Simulation summary

## TiBeC (space group P6₃/mmc, #194), compare: mixture
BEEF-vdW results
energy of formation ΔEf at the BEEF-vdW level: -0.547 eV per atom
formation energy uncertainty from the BEEF-vdW ensemble: 0.132 eV per atom
ensemble spread of the energy of decomposition into competing phases: 53 meV/atom
proportion of ensemble members predicting it to be more stable than the competing-phase mixture: 30 %